Within r2SCAN meta-GGA, Sr3Zn4In2 (space group C2/m) is found to have an atomic volume of 26 Å^3/atom.

CoRuSn4 (space group I422) was studied in r2SCAN meta-GGA, where its atomic volume equals 19 Å^3/atom.

Within r2SCAN meta-GGA, Hf6CoZn2 (space group P-62m) is found to have an atomic volume of 19 Å^3/atom.

Within r2SCAN meta-GGA, K3Tl3PbO8 (space group R-3m) is found to have an atomic volume of 17 Å^3/atom.